Simulation summary

compound	symmetry	system	functional	remark	result
diamond(111) otherwise covered with H	-	reaction F* + H* → HF(g) (recombinative desorption) at two neighbouring top atoms (C-F and C-H), computational cell spanning 0.88 nm^2	HSE06-D3(BJ)//r2SCAN+rVV10	a structure isn't fully relaxed; its k-points omit Γ, so the gap may be too wide	calculated electronic gap of the thin slab model with its surface states following the reaction and release of any volatile product 2.77 eV; E_HOMO (slab, vs. vacuum, after reaction, any gas product removed) -4.34 eV; slab LUMO energy relative to vacuum after the reaction step (any gaseous product removed) -1.58 eV
rutile GeO2	-	Ir dopant on a Ge site, charge 0, spin 1/2, about D2h symmetry, nucleus: Ge with 6 O at 1.86 to 1.91 Å, 3.46 Å from the atom with the most spin, mean of 4 alike	DFT-HSE06	the isotropic part lacks core polarization	isotropic ⁷³Ge hyperfine constant 1.98 MHz; uniaxial part (A∥ − A_iso)/2 of the Ge-73 hyperfine tensor 0.03 MHz
amorphous In-Zn-O with In:Zn = 2:1	-	O atom (bonded to 3 In at 2.05 to 2.08 Å), non-defective cell, melt-quench realization 8	r2SCAN with semicore states	such values missed their lab check; a learned potential made the glass	nuclear quadrupole coupling constant C_Q of ¹⁷O 5.89 MHz
Pca2₁ HfO2 with Al on 6.25% and Nb on 6.25% of the cation sites	-	ε = -2% (biaxial), (001) film, Hf28Al2Nb2O64 SQS supercell, uniform P reversal, spacer and polar layers trading places	r2SCAN+rVV10	this method missed its lab check; real films switch at far lower fields	intrinsic switching field from the maximum slope of the energy path, forward 17.8 MV/cm; intrinsic E_c from the steepest slope of the path (backward) 16.6 MV/cm
amorphous Ga-Zn-O with Ga:Zn = 1:1	-	O atom (bonded to 1 Ga and 2 Zn at 1.81 to 1.90 Å), non-defective cell, melt-quench realization 3	LAK on r2SCAN geometries	such values missed their lab check; a learned potential made the glass	nuclear quadrupole coupling constant C_Q of ¹⁷O 4.76 MHz
w-AlN	-	Fe dopant on an Al site, total magnetic moment 5 μB for q = 0 and 4 μB for q = -1	HISS	such values missed their lab check	energy released on relaxing charge state 0 from the equilibrium geometry of charge state -1 to its own 0.77 eV; electron–phonon coupling strength (Huang–Rhys factor) in charge state 0, from the geometry of charge state -1 8.4; energy of the effective phonon mode at charge 0, 1D configuration coordinate for the 0/-1 transition 86 meV; energy released on relaxing charge state -1 from the equilibrium geometry of charge state 0 to its own 0.76 eV; electron–phonon coupling strength (Huang–Rhys factor) in charge state -1, from the geometry of charge state 0 8.7; energy of the effective phonon mode at charge -1, 1D configuration coordinate for the 0/-1 transition 81 meV
second transition state in the aqueous cleavage of the Si-O bond of Si(OH)3-OCH3 (a cluster model of deposited SiO2) by water (helped by H3PO4)	-	3 further explicit waters, etchant at 1 mol/L, associative path; at this point: Si-O breaks and H transfer	ωB97M-V/SMD//B3LYP-D4	-	Wiberg bond order between the central Si and the leaving O 0.37; partial charge on the central Si from IAO population analysis 1.88 e; leaving O atom charge (IAO) -0.56 e
NiSi	Pnma	randomly placed F atoms on Si sites, 3.1 per 100 lattice sites, or 6% of the Si sites, atoms at rest, averaged over directions	LDA + Kubo-Greenwood on PBEsol geometries	a cell changed shape, which a film might not allow	ρ_res 82.6 μΩ cm; specific residual resistivity of the defects ρ_0/c 26 μΩ cm per % of sites
RhO(CH2CHCH2)* dissociation into RhO* and CH2CHCH2* on Rh(100)	-	-	harmonic transition-state theory on optB88-vdW//rev-vdW-DF2	the same calculation in rev-vdW-DF2 missed its lab check on barriers	log10 of the rate constant of the forward reaction in s⁻¹ at 200 °C 10.2; log10 of the rate constant of the forward reaction in s⁻¹ at 300 °C 10.8; log10 of the rate constant of the forward reaction in s⁻¹ at 400 °C 11.2; log10 of the site-normalized backward rate constant in s⁻¹ at unit coverages, 300 °C 10.1
alpha-Al2O3	R-3c	Y on Al's site next to a vacancy of O, net spin 1 μB at charge +3 and 0 μB at charge +2	DFT-HSE06	from an extrapolated curve; such values missed their lab check	energy released on relaxing charge state +3 from the equilibrium geometry of charge state +2 to its own 1.29 eV; electron–phonon coupling strength (Huang–Rhys factor) in charge state +3, from the geometry of charge state +2 20
dissociation of adsorbed Ir(CH2CHCH2)3 into adsorbed Ir(CH2CHCH2)2(CH2CHCH) and H on CH2CHCH2-precovered Ir(111) (1.9 CH2CHCH2 per nm²)	-	periodic surface cell of 1.61 square nanometres	RPBE//rev-vdW-DF2	the reactant is unbound in this method, so this means little	energy barrier for the surface reaction from the adsorbed initial state 0.08 eV
amorphous Ga-Zn-O with Ga:Zn = 1:2	-	O atom (bonded to 1 Ga and 2 Zn at 1.81 to 1.93 Å) (the higher in coupling of 2 such), non-defective cell, melt-quench realization 7	LAK on r2SCAN geometries	such values missed their lab check; a learned potential made the glass	nuclear quadrupole coupling constant C_Q of ¹⁷O 4.52 MHz